First-principles data

Q: What does r²SCAN with semicore states give for an O atom (bonded to 2 In and 1 Ga at 1.84 to 2.15 Å) in amorphous 10:1:1 indium-gallium-zinc oxide (quenched structure 7, no defects) (remark: such values missed their lab check; a learned potential made the glass)?
A: The quadrupole coupling C_Q of ¹⁷O is 5.01 MHz.